First-principles data

Compound; Space group; Method; Calculated minimum direct energy gap [eV]; Calculated energy gap including spin-orbit interaction [eV]
Ra3Fe2O8; R-3m; HSE; 1.85; 1.64
elpasolite Cs2NaLaCl6; Fm-3m; HSE; 6.52; 6.44